DFT results

At the HSE06@PBE level, a (110) slab of CsCl-type CsBr (9.0-Å-thick slab) shows a calculated band-gap energy of 4.95 eV. When bulk CsBr (CsCl type, Pm-3m) is measured, the band gap is 7.3 eV (mostly low-temperature values).
According to HSE06@PBE, a (100) slab of InGa₂PAs₂ in #44 (4.1-Å-thick slab) has a calculated band-gap energy of 2.38 eV.